Simulation summary

An As atom (bonded to 1 Al at 2.41 Å, 2 Ga at 2.51 to 2.52 Å and 1 As at 2.51 Å; 2.5 Å from the defect's centre; 1.1 Å into the GaAs from the interface) at an As dangling bond (backed by two Ga) (charge +1; 0.8 Å into the GaAs from the interface) in a stack of Al$_{2}$O$_{3}$ on GaAs(001) with As termination was studied in HSE06 ΔSCF (remark: atoms' shifts narrowly missed their lab check; one small model of the interface), where its core-level As 3d binding-energy shift (relative to the mean line inside the GaAs without the defect) equals 0.75 eV.

A defect pair of an arsenic antisite on the gallium site and zinc substituting for gallium in cubic GaAs (charge -1, atom: As with 4 As at 2.53 to 2.61 Å, part of the defect) was studied in PBEsol ΔSCF on r2SCAN geometries (remark: such values missed their lab check; one k-point can split like atoms by about 0.3 eV; less sure, as charge may have moved towards the hole), where its core-level As 3d binding-energy shift (relative to the perfect crystal) equals 0.42 eV.

Within HSE06 ΔSCF on r2SCAN geometries, sulfur substituting for arsenic in zinc blende AlAs (#216) (charge +1, atom: As with 4 Al at 2.44 to 2.48 Å, 4.0 Å from the defect) (remark: such values missed their lab check; one k-point can split like atoms by about 0.3 eV) is found to have a core-level As 3d binding-energy shift (relative to the perfect crystal) of 0.37 eV.